1. thallium barium bismuth chloride (TlBaBiCl6) (No. 143): r²SCAN+rVV10 ρ 5.01 g cm⁻³, cohesive energy per atom 3.51 eV/atom
2. ScOCl (No. 59): DFT-HSE06 calculated VBM–CBM gap 6.0 eV
3. potassium sodium nickel silicide (KNa2NiSi3) (No. 63): r²SCAN+rVV10 ρ 2.35 g cm⁻³, cohesive energy per atom 3.33 eV/atom, DOS at the Fermi level 0.176 per eV per atom
4. MoO3·2H2O (P21): DFT-HSE06 calculated minimum direct band gap 4.50 eV
5. ScHf3BN3 (No. 221): DFT-r2SCAN atomic volume 12 A^3/atom
6. intermetallic ScZrBeAl3 (No. 166): anisotropic Eliashberg theory in PBEsol superconducting transition temperature from anisotropic Eliashberg theory 0.3 K
7. potassium yttrium oxide (KYO2) (No. 194), carriers: electrons: HSE06 with spin-orbit coupling where it matters average electron effective mass 0.61 m_e
8. Zr3Nb2Si3B (No. 193): PBEsol, at 300 K with vibrations finite-temperature volume V at room temperature (DFT-PBEsol, vibrations included) 16.04 A^3/atom
9. sodium lithium phosphide (Na2LiP) (No. 216): DFT-r2SCAN atomic volume 18 A^3/atom
10. GaGeP (Pmn21): DFT-r2SCAN separation ΔE between the top valence band and the next lower band at the hole band edge 0.80 eV, minimum energy separation to the next conduction band for states near the CBM 0.00 eV, minimum splitting between the top two valence bands near the VBM 0.23 eV, energy separation between the CBM and the opposite-spin conduction band edge 0.00 eV, abs(E_v↑ − E_v↓) 0.00 eV, average effective mass of the heavier carrier 0.23 m_e
11. zirconium beryllium boride (ZrBeB) (No. 71): DFT-PBEsol electron-phonon-coupling-weighted log-average phonon energy 35.0 meV, clean-limit London penetration depth 53 nm, superconducting coherence length in the clean limit 1027 nm, electron–phonon coupling constant times mean square phonon energy 813 meV²
12. sodium tin antimonide (Na4SnSb3) (No. 25): r²SCAN+rVV10 enthalpy of formation -0.4 eV/atom